Calculated properties

r²SCAN predicts that AsSeSi2Zr2 [P4mm, no. 99] has a density of 5.93 g/cm3, an energy above the convex hull of competing phases of 47 meV atom⁻¹, a crystal binding energy relative to isolated atoms of 5.35 eV atom⁻¹ and an electronic DOS g(E_F) of 0.28 per eV per atom.
r²SCAN predicts that CdTe2 [Pa-3, no. 205] has a density of 6.48 g/cm3, an energy above the convex hull of competing phases of 65 meV atom⁻¹ and a crystal binding energy relative to isolated atoms of 2.18 eV atom⁻¹.